Simulation summary

Calculations on a Zn atom (bonded to 5 O; to 4 O without the defect; 3.34 Å from the defect) at an O vacancy (charge +2; the missing O was bonded to 2 In and 2 Zn; nearest metals In at 2.1 Å, In at 2.2 Å, Zn at 2.4 Å, Zn at 2.7 Å and Zn at 3.3 Å) in a-In-Zn-O (cation ratio In:Zn = 1:1) with r2SCAN (remark: not checked against measurements; a learned potential made the glass; without the cell's charged background, about 0.2 eV higher per unit of positive charge; with the core hole its sign may differ) yield an initial-state zinc 1s core-electron binding energy minus its mean value in the film without defects of 0.04 eV and an initial-state ΔBE(Zn 1s) vs. the same atom without the defect of -0.20 eV.
Calculations on a Zn atom (bonded to 4 O; 2.97 Å from the defect) at interstitial H (charge -1; as a hydroxyl; nearest metals Zn at 2.3 Å, Zn at 2.4 Å, In at 2.8 Å, Zn at 3.0 Å and In at 3.0 Å) in a-In-Zn-O (cation ratio In:Zn = 1:2) with r2SCAN (remark: not checked against measurements; a learned potential made the glass; it may ionize in a larger cell; metals trap two of the electrons, and in HSE06 such forms are almost never as stable as charge +1; without the cell's charged background, about 0.2 eV higher per unit of positive charge; with the core hole its sign may differ) yield an initial-state zinc 1s core-electron binding energy minus its mean value in the film without defects of -0.12 eV and an initial-state ΔBE(Zn 1s) vs. the same atom without the defect of -0.28 eV.
Calculations on a Zn atom (neighbours O at 1.94, 1.98 and 2.01 Å; H at 1.71 Å; nearest metal Zn at 3.01 Å; 1.71 Å from the defect) at an O vacancy holding two H (charge +2; as one H on metal and a hydroxyl; the missing O was bonded to 4 Zn; nearest metals Zn at 1.9 Å, Zn at 1.9 Å, Zn at 2.0 Å, Zn at 2.0 Å and Ga at 3.6 Å) in amorphous mixed oxide of indium, gallium and zinc in the atomic proportions 5:1:6 with r2SCAN (remark: not checked against measurements; a learned potential made the glass; without the cell's charged background, about 0.2 eV higher per unit of positive charge; with the core hole its sign may differ) yield an initial-state zinc 1s core-electron binding energy minus its mean value in the film without defects of 0.77 eV and an initial-state ΔBE(Zn 1s) vs. the same atom without the defect of 0.94 eV.
Calculations on a Zn atom (bonded to 5 O; 3.00 Å from the defect) at an O vacancy (charge +2; the missing O was bonded to 2 In and 1 Zn; nearest metals Zn at 2.3 Å, In at 2.3 Å, In at 2.5 Å, Zn at 3.0 Å and Zn at 3.1 Å) in a-In-Zn-O (cation ratio In:Zn = 5:1) with r2SCAN (remark: not checked against measurements; a learned potential made the glass; without the cell's charged background, about 0.2 eV higher per unit of positive charge; with the core hole its sign may differ) yield an initial-state zinc 1s core-electron binding energy minus its mean value in the film without defects of -0.13 eV and an initial-state ΔBE(Zn 1s) vs. the same atom without the defect of 0.06 eV.